First-principles data

H adatom on Rh(111) precovered with 7.0 Cl atoms per nm² (lateral cell area: 1.01 nm²) was studied in rev-vdW-DF2, where its shortest bond from adsorbate H to surface Rh equals 1.80 Å.